Computed values

carbon interstitial at the Σ75 asymmetric grain boundary (3 $\bar{4}$ 0)/(2 $\bar{1}$1 10) in face-centered cubic copper, misorientation angle 52.2°, position 50 in the MLIP stability order of 70 sites (most stable = 1), coverage of 1.04 solute atoms per nm² by PBEsol (remark: not checked against measurements) -> binding energy relative to the solute's most stable bulk Cu site, negative when bound -0.29 eV